Simulation summary

[r2SCAN+D3] Cd₄GaSbTe₄ (R3m): heat of formation = -0.4 eV per atom
[DFT-r2SCAN] Tl₂CdF₄ (C2/m): heat of formation = -2.1 eV per atom
[r2SCAN+rVV10] CsI₄ (I4/mmm): heat of formation = -0.7 eV per atom
[DFT-PBE] Pb₅V₂O₁₀ (P1): heat of formation = -1.7 eV per atom
[r2SCAN+U] CrVO₄ (chromium(III) vanadate) (Cc): heat of formation = -2.3 eV per atom
[DFT-r2SCAN] Ru₈B₇P (Amm2): heat of formation = -0.3 eV per atom
[DFT-HSE06] PbThCl₃F₃ (P6̄): heat of formation = -2.8 eV per atom
[DFT-r2SCAN] Rb₂AlNbO₅ (P6̄m2): heat of formation = -2.7 eV per atom
[DFT-HSE06] Yb₃Lu₄O₉ (C2/m): heat of formation = -3.3 eV per atom
[DFT-r2SCAN] CuNiF₄ (P2₁/c): heat of formation = -2.0 eV per atom
[DFT-PBE] TbRhPtGe (Pna2₁): heat of formation = -0.9 eV per atom
[DFT-r2SCAN] Ta₂W₂Re₃Ni₂ (I4/mmm): heat of formation = -0.2 eV per atom
[DFT-r2SCAN] LaMnC₂ (Amm2): heat of formation = -0.3 eV per atom
[DFT-r2SCAN] LiBeBO₃ (P2₁): heat of formation = -2.7 eV per atom
[DFT-PBEsol] Ba₂SrWO₆ (C2/m): heat of formation = -2.8 eV per atom
[DFT-r2SCAN] ZrTi3Ni12 (Pnnm): heat of formation = -0.5 eV per atom
[DFT-r2SCAN] Cu₂AuZn (P4/nmm): heat of formation = -0.1 eV per atom
[DFT-r2SCAN] Cs₂AgF (R3̄m): heat of formation = -1.3 eV per atom
[DFT-r2SCAN] Rb2TeS2 (C2/c): heat of formation = -1.0 eV per atom
[DFT-r2SCAN] RbCuHfTe₃ (Cmcm): heat of formation = -0.9 eV per atom
[r2SCAN+rVV10] Li6Co3I14 (P-1): heat of formation = -0.8 eV per atom
[r2SCAN+rVV10] double perovskite K₂NaGaF₆: heat of formation = -3.1 eV per atom
[DFT-r2SCAN] LiV₂CrH₆ (C2/m), non-spin-polarized: heat of formation = -0.1 eV per atom
[DFT-r2SCAN] LaRuIrO₆ (P312): heat of formation = -1.8 eV per atom